First-principles data

When a T-phase (P42/nmc) ZrO2 (001) film with 6 layers of metal ions and vacuum on both sides (hkl in the 3.6 × 3.6 × 5.2 Å cell setting, 2 H2O/26 Å² adsorbed on each face) is calculated with r2SCAN+rVV10 (remark: not checked against measurements; the film left that phase as it relaxed, and what it became depends on the search), the average bond length of surface H2O bonded to 1 metal atom is 2.37 Å and the net Bader charge averaged over surface H2O units each bonded to 1 metal ion is 0.01 e.

When the reaction [C4H10O2Si]H* + Ru(EtCp)2 → [C4H10O2Si]Ru(EtCp)* + EtCpH (Ru(EtCp)2 = bis(ethylcyclopentadienyl)ruthenium) at a full inhibitor layer of butyltrihydroxysilane (bound by Si(nBu)(OH)3 + H* → SiC4H11O2* + H2O; 2.8 per nm²), less one molecule per cell, on OH-terminated amorphous SiO2 (4.1 OH nm⁻²) (1.45 nm² periodic slab model) is calculated with HSE06-D3(BJ)//r2SCAN+rVV10 (remark: not checked against measurements; an unconfirmed saddle; one patch of a glass that a learned potential made; the slab has a lower form), the ΔETS (vs. separated reactants) is 1.23 eV and the activation barrier from the adsorbed state is 2.34 eV.

We ran LAK on RhTe2 (Pa-3) (r2SCAN structure) and found that its mean Fermi velocity vF is 4.93 ×10⁵ m/s.

When an oxygen interstitial in cubic In2O3 (μ_tot(q = +2) = 0 μB, μ_tot(q = +1) = 1 μB, q = +2 in a metastable atomic configuration) is calculated with DFT (r2SCAN) (remark: one charge would lose its carrier to a band), the mass-weighted atomic displacement between the relaxed +2 and +1 charge states is 6.03 amu^½ Å and the ΔR_max between charge states +2 and +1 is 0.95 Å.

We ran HSE06 (partly with r2SCAN force constants) + T-matrix and Boltzmann transport on Pd on C's site in C (Fd-3m) (charge +1, 1 unpaired electron, no free-carrier scattering, 1e20 defects/cm³) (remark: the same calculation in r2SCAN missed its lab check on dopants that give free carriers; leaves out scattering by the defect's spin or reorientation; rough, as its spin state depends on the k-points) and found that its κL at 200 K is 532 W/m-K, its κL at 400 K is 430 W/m-K and its κL at 600 K is 406 W/m-K.

We ran DFT (r2SCAN) on an O atom (bonded to 3 In; 2.78 Å from the defect) at an O vacancy holding one H (charge -1; as H on metal; the missing O was bonded to 3 In and 1 Ga; nearest metals Ga at 1.9 Å, In at 2.6 Å, In at 2.7 Å, In at 3.1 Å and Ga at 3.2 Å) in low-density non-crystalline InGaZnO4 (mass density 5.53 g/cm³) (remark: not checked against measurements; a learned potential made the glass; metals trap two of the electrons, and in HSE06 such forms are almost never as stable as charge +1; includes a lasting rearrangement of the glass; without the cell's charged background, about 0.2 eV higher per unit of positive charge; with the core hole its sign may differ) and found that its initial-state oxygen 1s core-electron binding energy minus its mean value in the film without defects is -0.18 eV and its ΔEB(O 1s, initial state) with respect to the same site in the defect-free cell is 0.07 eV.

We ran r2SCAN-D4/SMD//B3LYP-D4 with 12 explicit outer waters on the aqueous-phase conversion of [Co(H2O)6]³⁺ to [Co(C3H2O4)(H2O)4]⁺ by uptake of C3H2O4²⁻ and loss of 2 H2O (ligand, in any protonation state: malonate) (remark: the same calculation in ωB97M-V/SMD missed its lab check; the method's mean absolute error on like measurements is 1.9 log units; a structure keeps a stray imaginary mode) and found that its log K for binding at 25 °C is 16.2.

We ran r2SCAN+rVV10 on a Cl atom (in ClH2Si; bonded to Si) of the adsorbed product of the step N-H* + SiH2Cl2 → N-SiH2Cl* + HCl on (0001)-oriented β-Si3N4 with surface concentrations of 6.0 × 10¹⁴ NH2/cm² and 6.0 × 10¹⁴ NH/cm² (adsorbed at an areal density of 0.67/nm²) (remark: the product may have lower forms) and found that its Cl-Si bond distance is 2.09 Å and its height z (z = 0 at the top heavy atom of the adsorbate-free surface) is 2.4 Å.

We ran CCSD(T)//ωB97X-D3(BJ) on the polar dissociation of an isolated GaOBr molecule to GaBr⁺ and O⁻ by electron impact (remark: not checked against measurements) and found that its thermodynamic threshold (T = 0 K) is 11.45 eV.

We ran LAK on r2SCAN geometries on the 48 Zn atoms in amorphous Ga-Zn-O with Ga:Zn = 1:2 (melt-quench model no. 1, without defects) (remark: such values missed their lab check; a learned potential made the glass) and found that its mean absolute ⁶⁷Zn NQCC (C_Q) over all Zn nuclei is 21.9 MHz, its average absolute nuclear quadrupole coupling constant (C_Q) of ⁶⁷Zn for the 41 sites with 4-fold oxygen coordination is 21.4 MHz and its average absolute nuclear quadrupole coupling constant (C_Q) of ⁶⁷Zn for the 6 sites with 5-fold oxygen coordination is 19.8 MHz.

When bis(cyclopentadienyl)dimethylhafnium adsorbed on a full inhibitor layer of butanal (bound by butanal → C4H7O* + ½ H2; 4.0 per nm²), less one molecule per cell, on bare W(110) (1.48 nm² cell, gas at 10 Pa) is calculated with transition-state theory on rev-vdW-DF2//r2SCAN+rVV10 (remark: not checked against measurements; with estimated vibrations), the log10 of the equilibrium fractional coverage of the molecular (non-dissociated) precursor state at 250 °C, ignoring its reactions is -7.4.

We ran hybrid DFT (HSE06) on phosphorus incorporated on the strontium sublattice in tausonite (SrTiO3) (remark: the host's gap is unsure) and found that its transition level ε(+/3+) measured from the VBM is 2.62 eV and its transition level ε(+/3+) measured down from the CBM is 0.71 eV.

When CH2CHCH2O* → CH2CHCH2* + O* on Rh(111) is calculated with harmonic transition-state theory on r2SCAN+rVV10//rev-vdW-DF2 (remark: the same calculation in rev-vdW-DF2 missed its lab check on barriers; the slab's lower magnetic state isn't used), the log₁₀ of the forward rate constant kf (s⁻¹) at 200 °C is 5.1, the log₁₀ of the forward rate constant kf (s⁻¹) at 300 °C is 6.6, the log₁₀ of the forward rate constant kf (s⁻¹) at 400 °C is 7.6 and the base-10 logarithm of the per-site reverse rate constant in s⁻¹ at 300 °C and unit coverages is -1.0.

We ran ωB97X-D3(BJ) on the gas-phase reaction Al(CH3CH(CH3)O)(CH3)2 + cyclo[CH2SiH2CH2SiH2] → Al(CH2SiH2CH2SiH2CH3)(CH3CH(CH3)O)(CH3) (second reactant: a molecular model of a carbosilane ring of two Si; surface modeled: a low-k organosilicate) (remark: another of the model's groups binds in the highest saddle, which may lie too low) and found that its S(TS) − S(separated reactants) at 298 K and 1 bar on the singlet spin surface is -213.4 J/(mol K) and its zero-point vibrational energy contribution to the enthalpy of activation from separated reactants along the singlet path is 8.1 kJ mol⁻¹.

When the system of one Ar atom and a single unsupported 1H-MoS2 sheet without defects is calculated with r2SCAN+rVV10 (remark: r2SCAN+rVV10 missed its lab check on the few such cases measured), the permeation TS energy (gas-phase reference) is 13.35 eV, the adsorption energy at the physisorption minimum (negative for binding) is -0.092 eV and the diffusion barrier through the sheet, starting from the physisorption site is 13.44 eV.

When the reaction Ru(EtCp)2* → Ru(EtCp)* + (EtCp)* on Ru(10-15) precovered with 1.2 (EtCp) per nm² (periodic surface cell of 1.69 square nanometres) is calculated with harmonic transition-state theory on optB88-vdW//rev-vdW-DF2 (remark: the same calculation in rev-vdW-DF2 missed its lab check on clean surfaces' barriers; may be too fast, as any rise to the separated fragments isn't counted), the base-10 logarithm of the reaction probability per incident gas molecule at 300 °C, if not blocked by the layer is 0.0.